Calculated properties

- amorphous Al2O3 with 7.2 OH/nm², reaction O-H* + WOCl4 → O-WOCl3* + HCl, 1.11 nm² supercell: r²SCAN+rVV10 (remark: one patch of a glass that a learned potential made; other bonds change too; the slab has a lower form) interatomic distance across the newly formed W–O bond in the relaxed product 1.78 Å